Calculated properties

Compound	Symmetry	Case	Theory	Remark	Result
ordered Mg0.5Zn0.5O	No. 160	neutral zinc vacancy (VZn), 28-atom cell	optB88-vdW	-	M_tot per cell 2 μ_B; maximum site-projected spin moment 0.258 μ_B
scandium oxysulfide	No. 194	titanium on the scandium site (TiSc), 25% Ti	PBE	-	M_tot per cell 0.955 μ_B; maximum site-projected spin moment 0.699 μ_B
Mg2SnSiN4	I-4	neutral Mg vacancy (site 2 of 2), 32-atom cell	PBE	-	M_tot per cell 2 μ_B; maximum site-projected spin moment 0.312 μ_B
Y3Sc2Al2N7	R3m	S substituting for N (site 2 of 7), 1 in 21	revPBE	doubtful	M_tot per cell 0.000 μ_B; maximum site-projected spin moment 0.000 μ_B
ordered Al1.5Ga0.5O3	No. 8	lead on the aluminum site (PbAl) (site 1 of 3), 1 in 9	PBE	-	M_tot per cell 0.998 μ_B; maximum site-projected spin moment 0.439 μ_B
TaNbO5 (tantalum niobium oxide)	No. 6	neutral native niobium interstitial (Nb(i)), under +1% of biaxial strain in the (001) plane (on the ordered crystal's own axes), 28-atom cell	PBE	doubtful	M_tot per cell 0.305 μ_B; maximum site-projected spin moment 0.086 μ_B
ordered InSe0.75S0.25	No. 156	chlorine on the sulfur site (ClS), 1 in 4	LDA	doubtful: the moment doesn't fit the electron count, so bands are partly filled on this k-mesh	M_tot per cell 0.556 μ_B; maximum site-projected spin moment 0.087 μ_B
rhombohedral cesium germanium bromide	-	aluminum on the germanium site (AlGe), 1 in 7	LDA	doubtful	M_tot per cell 0.996 μ_B
FePI	No. 31	germanium on the phosphorus site (GeP), 1 in 8	LDA	doubtful: the moment doesn't fit the electron count, so bands are partly filled on this k-mesh	M_tot per cell 0.852 μ_B; maximum site-projected spin moment 0.386 μ_B
Mg2VBr6 (magnesium vanadium bromide)	No. 162	nickel on the magnesium site (Ni(Mg)), 1 in 6	PBEsol	doubtful: the moment doesn't fit the electron count, so bands are partly filled on this k-mesh	M_tot per cell 10.12 μ_B; maximum site-projected spin moment 2.503 μ_B
A-lanthanum oxide	-	neutral copper at an interstitial site (Cu(i)), 30-atom cell	PBE	doubtful	M_tot per cell 0.110 μ_B; maximum site-projected spin moment 0.034 μ_B
GeSi3O8	Cmmm	neutral Si vacancy (site 2 of 2), 24-atom cell	r2SCAN	-	M_tot per cell 3.969 μ_B; maximum site-projected spin moment 0.555 μ_B
LiNbO3-type lithium tantalate	-	tungsten on the tantalum site (WTa), 1 in 8	PBE	doubtful	M_tot per cell 0.331 μ_B; maximum site-projected spin moment 0.199 μ_B
NaYF4	R-3m	O substituting for F (10-fold site), 25% O	PBE	-	M_tot per cell 1 μ_B; maximum site-projected spin moment 0.662 μ_B
Mo3VS8 (molybdenum vanadium sulfide)	No. 187	bromine on the sulfur site (Br(S)) (site 2 of 4), 12.5% Br	r2SCAN	-	M_tot per cell 0.000 μ_B; maximum site-projected spin moment 0.001 μ_B
BSbO4	No. 82	neutral boron vacancy (VB), 24-atom cell	r2SCAN	doubtful: two programs disagree under PBEsol	M_tot per cell 3 μ_B; maximum site-projected spin moment 0.557 μ_B
β-cristobalite silica	No. 122	hydrogen on the oxygen site (HO), 1 in 16	PBEsol	-	M_tot per cell 1.001 μ_B; maximum site-projected spin moment 0.189 μ_B
rock-salt PbSe	Fm-3m	neutral Pb vacancy, 32-atom cell	AM05	doubtful	M_tot per cell 0.479 μ_B; maximum site-projected spin moment 0.021 μ_B
BaSrF2I2	No. 166	rubidium on the barium site (RbBa), 1 in 4	LDA	doubtful: the moment doesn't fit the electron count, so bands are partly filled on this k-mesh	M_tot per cell 0.516 μ_B; maximum site-projected spin moment 0.072 μ_B
potassium hexahydridoplatinate	No. 225	neutral hydrogen vacancy (VH), 36-atom cell	AM05	-	M_tot per cell 1 μ_B; maximum site-projected spin moment 0.361 μ_B
Ba4Ta2O9	P63/m	neutral Ba vacancy (site 3 of 3), 30-atom cell	PBEsol	-	M_tot per cell 1.992 μ_B; maximum site-projected spin moment 0.192 μ_B
ordered GaSe0.5S0.5	No. 156	cadmium on the gallium site (CdGa) (site 4 of 4), 1 in 16	PBE+D3(BJ)	doubtful	M_tot per cell 0.222 μ_B; maximum site-projected spin moment 0.019 μ_B
Ba2HfZrO6 (barium hafnium zirconium oxide)	No. 123	neutral fluorine at an interstitial site (F(i)), 30-atom cell	PBE	-	M_tot per cell 1 μ_B; maximum site-projected spin moment 0.626 μ_B
cubic BaZrO3	Pm-3m	Fe substituting for Zr, 1 in 8	r²SCAN+rVV10	-	M_tot per cell 4 μ_B; maximum site-projected spin moment 3.431 μ_B